DFT results

We ran GGA-PBEsol on Hg5Se4Te (I-4m2) (+1.5% uniaxial strain along [100]) and found that its lattice constant c is 30.51 Å, its density is 7.952 g/cm³, its mean distance to the nearest neighbour is 2.685 Å, its shortest distance from Se to its first shell of neighbours is 2.669 Å, its longest distance from Se to its first shell of neighbours is 2.682 Å and its mean transverse strain is -0.560 %.
We ran LDA on Mg₃SbH₃ (Pm3̄m, cubic) and found that its volume is 20 Å³ per atom.